Calculated properties

| Formula | Space group | System | Theory | Remark | Result |
|---|---|---|---|---|---|
| Ag2AuSn | P3m1 | +1% biaxial strain in the (0001) plane | LDA | doubtful | density of states within about 0.2 eV of the Fermi energy 0.315 states/eV per atom |
| ordered InP0.5Sb0.5 | R-3m | - | WC | - | density of states within about 0.2 eV of the Fermi energy 0.494 states/eV per atom; ⟨vF⟩ 7.895 10⁵ m/s |
| ordered Sn0.2Si0.8 | R-3m | in the GeSi4 lattice | LDA | - | density of states within about 0.2 eV of the Fermi energy 0.183 states/eV per atom |
| B2 AlNi | Pm-3m | in the AlCu lattice | r2SCAN | - | density of states within about 0.2 eV of the Fermi energy 0.441 states/eV per atom; ⟨vF⟩ 7.134 10⁵ m/s; largest atomic spin magnetic moment 0.000 Bohr magnetons |
| WPI | P-6m2 | at p = 2 GPa | PBE | - | density of states within about 0.2 eV of the Fermi energy 0.489 states/eV per atom |
| Hf2ZrNiSi4 | Pm | +1% uniaxial strain along [010] | optB88-vdW | - | density of states within about 0.2 eV of the Fermi energy 0.514 states/eV per atom |
| cubic Laves phase LuAl2 | - | +1.5% biaxial strain in (001), no Poisson relaxation | r2SCAN | - | density of states within about 0.2 eV of the Fermi energy 0.542 states/eV per atom |
| ZrTi2N3 | Immm | under biaxial strain of -0.5% in the (010) plane | AM05 | - | density of states within about 0.2 eV of the Fermi energy 0.413 states/eV per atom |